Computed values

Ni₂Co₃Gd in P6/mmm | r2SCAN (remark: doubtful: it includes the strain energy of another functional's geometry) | energy of mixing from GdCo5 and GdNi5 in the P6/mmm structure 17.65 meV/atom